Within r2SCAN+rVV10, CsRbSH2Se (P2/c, no. 13) is found to have a net spin moment of 0.00 μB per atom. Gd3KO2NI3 (C2/m, no. 12) was studied in hybrid DFT (HSE06), where its calculated E_gap equals 3.06 eV. the TaTi3YN5 (103) surface (Pmmn, no. 59) was studied in DFT-PBEsol, where its work function Φ equals 3.05 eV. Within r2SCAN+rVV10, Cs2PdSe2 (P21/m) is found to have a net spin moment of 0.00 μB per atom.